* Ir(EtCp)(cod) adsorbed on Ir(211) precovered with 7.7 CO per nm², 1.82 nm² cell, cod: 1,5-cyclooctadiene: optB88-vdW//rev-vdW-DF2 (remark: the same calculation in rev-vdW-DF2 missed its lab check on clean surfaces; an adsorbate's ring lies on the surface, and has nearly left its metal; it binds differently on the clean surface) change in adsorption energy from the clean surface (positive if weaker) 2.08 eV
* the aqueous cleavage of the Si-N bond of SiF3-N(CH3)SiH3 (a cluster model of SiCN) by HF2⁻, 3 further explicit waters, etchant at 1 mol/L, associative path: LC-ωPBE-D3(BJ)/SMD//B3LYP-D4 (remark: this method missed its lab check; ωB97M-V's Si-N barriers are far below those from measured etch rates) Gibbs energy barrier at 25 °C (largest rise from the reactants or any minimum reached first) 37.8 kJ/mol, log10 of the Eyring rate per bond in s⁻¹ (25 °C, 1 mol/L of etchant) 6.2